Computed values

the reaction Mo(N(CH3)2)(NH2)* → Mo(N(CH3)2)(NH)* + H* on Mo/N-terminated β-Mo2N(001) was studied in rev-vdW-DF2 (remark: this method missed its lab check), where its reaction barrier measured from the adsorbed reactant equals 1.17 eV.
the first transition state in the aqueous cleavage of the Si-C bond of Si(OH)3-CH=CH2 (a cluster model of a low-k film, as made or after a plasma) by acid hydrolysis with H3O⁺ (3 further explicit waters, etchant at 1 mol/L, direct path with no adduct; at this point: H transfer) was studied in B3LYP-D4/C-PCM, where its Si-C bond distance (bond to the leaving group) equals 1.941 Å and its imaginary frequency magnitude equals 514 1/cm.
Within harmonic transition-state theory on optB88-vdW//rev-vdW-DF2, Al(CH3CH(CH2)CH3)3Cl* → Al(CH3CH(CH2)CH3)3* + Cl* on the Al/Rh-terminated RhAl(110) surface (remark: the same calculation in rev-vdW-DF2 missed its lab check on barriers; the barrier may be too low, as DFT didn't follow the whole path) is found to have a log₁₀ of the forward rate constant k_f (s⁻¹) at 200 °C of 8.9, a log₁₀ of the forward rate constant k_f (s⁻¹) at 300 °C of 9.7, a log₁₀ of the forward rate constant k_f (s⁻¹) at 400 °C of 10.2 and a log₁₀(k_−1/s⁻¹), reverse step, per site with θ = 1 for each reacting adsorbate, T = 300 °C of 7.4.
Within r²SCAN-D4//ωB97X-D3(BJ), gaseous Ta(NtBu)(NH2) (name: amido(tert-butylimido)tantalum) is found to have a singlet–triplet electronic energy gap (E_T − E_S) of 0.23 eV.
Within RPBE//rev-vdW-DF2, hydrogen loss from adsorbed CH2NH (CH2NH* → CH2N* + H*) on the Si/Ti-terminated C54-TiSi2(131) slab with bulk axes a < b < c is found to have a reaction barrier measured from the adsorbed reactant of 1.48 eV and a transition-state level on the energy profile, with the gas-phase reactant as zero of 0.00 eV.
Within rev-vdW-DF2//r²SCAN+rVV10, the reaction [C4H9O3P]H* + Mo(NtBu)2(NMe2)2 → [C4H9O3P]Mo(NtBu)2(NMe2)* + HNMe2 (Mo(NtBu)2(NMe2)2 = bis(tert-butylimido)bis(dimethylamido)molybdenum) at a full inhibitor layer of butylphosphonic acid (bound by BuPO3H2 → PC4H10O3* + ½ H2; 5.9 per nm²), less one molecule per cell, on bare Mo(110) (1.54 nm² cell) (remark: not checked against measurements; from a constrained structure, not a true saddle; the reference layer relaxed to a lower form) is found to have a TS energy relative to separated reactants of 4.35 eV and an activation energy E_a referenced to the adsorbed state of 4.91 eV.
Within r2SCAN, the Σ51 (117)[1-10] symmetric tilt grain boundary in diamond-cubic Ge (remark: not checked against measurements; may depend on the cell's size) is found to have an excess energy of the grain boundary per unit area of 0.522 J m-2 and a boundary excess volume V_xs per unit area of 0.34 Å.
Within HSE06 on r²SCAN geometries, a Ga atom (neighbours O at 1.84, 1.86 and 1.87 Å; H at 1.57 Å; nearest metal Ga at 2.97 Å; 1.57 Å from the defect) at an O vacancy holding one H (charge -1; as H on metal; the missing O was bonded to 3 Ga; nearest metals Ga at 1.8 Å, Ga at 1.9 Å, Ga at 2.3 Å, Zn at 3.1 Å and Zn at 3.2 Å) in a-GaZnO (Ga:Zn = 1:1) (remark: such values missed their lab check; a learned potential made the glass; metals trap two of the electrons, and in HSE06 such forms are almost never as stable as charge +1) is found to have a nuclear quadrupole coupling constant C_Q of ⁷¹Ga of -10.3 MHz and a η_Q of 0.86.
Within r2SCAN, an In atom (bonded to 5 O at 2.10 to 2.23 Å) in amorphous In-Zn oxide (In:Zn = 2:1) (defect-free, quenched sample 2) (remark: such values missed their lab check, which had only other elements; a learned potential made the glass) is found to have a ¹¹⁵In NQCC (C_Q) of 218 MHz and a η_Q of 0.71.
Within HISS, F_O in a-Ga2O3 (O site, pre-defect bonds to Ga of 1.83/1.90/1.93 Å, E_F = E_C, vs. ½F2 and ½O2) (remark: a learned potential made the glass; not checked against measurements; one site in one model; includes a lasting rearrangement of the glass) is found to have a ΔE_f (charge -1) of 0.33 eV.
Lu-substituted GaN in the layered hexagonal phase, kept flat, with Lu at 25% cation-site occupancy (fully relaxed Ga36Lu12N48 supercell, one special quasi-random structure) was studied in PBEsol (remark: not checked against measurements), where its unit-cell parameter a equals 3.461 Å and its lattice parameter c equals 4.674 Å.
Within r²SCAN + harmonic transition-state theory, S hopping between interstitial positions in W (Im-3m, #229) (P_S2 = 1 bar, hypothetical dilute solution with compound formation suppressed) (remark: not checked against measurements; the barrier differs much at the rougher settings that chose the path) is found to have a common logarithm of the permeability coefficient in atoms per metre per second at 100 °C of -60.7, a common logarithm of the permeability coefficient in atoms per metre per second at 400 °C of -26.1 and a common logarithm of the permeability coefficient in atoms per metre per second at 800 °C of -10.0.
The V_Rh–Sn_Rh complex in Rh (Fm-3m, #225) (in the lowest-lying minimum on its diffusion path) was studied in r2SCAN (remark: the same calculation in PBEsol missed its lab check), where its lowest principal value of the force dipole tensor (positive when it dilates the crystal) equals -1.0 eV, its P_2, elastic dipole tensor eigenvalue with P_1 ≤ P_2 ≤ P_3 (positive for expansion) equals 1.4 eV and its maximum eigenvalue of the elastic dipole tensor P_ij (positive = expansive) equals 2.1 eV.
Within optB88-vdW//r²SCAN+rVV10, the reaction O-H* + TiCl4 → O-TiCl3* + HCl at a full inhibitor layer of acetic acid (bound by AcOH + OH* → C2H3O2* + H2O; 4.1 per nm²), less one molecule per cell, on OH-terminated amorphous TiO2 (4.1 OH nm⁻²) (supercell area of 1.46 nm²) (remark: not checked against measurements; one patch of a glass that a learned potential made) is found to have a TS energy relative to separated reactants of -0.51 eV, an activation energy E_a referenced to the adsorbed state of 0.32 eV, a transition-state energy difference between the inhibited and uninhibited surfaces (inhibited − uninhibited, each at its best site) of 0.49 eV, a reaction energy to the adsorbed products, relative to the separated reactants of -0.93 eV and a net reaction energy with reactants and products at infinite separation of -0.56 eV.
oxygen vacancy point defect in non-crystalline In2O3 (E_F = E_CBM, μ = ½E(O2)) was studied in HSE06 (relaxed in HSE06) (remark: a learned potential made the glass; not checked against measurements), where its std. dev. over samples of E_f at the most stable site, charge +2 equals 0.17 eV and its std. dev. over samples of E_f at the most stable site, charge 0 equals 0.19 eV.
Within r²SCAN+rVV10//rev-vdW-DF2, SiN(CH3)2 on Si-terminated Mo3Si(110) (remark: the same calculation in rev-vdW-DF2 missed its lab check) is found to have a formation energy with CH4(g), NH3(g), SiH4(g) and H2(g) as reference species of 0.77 eV.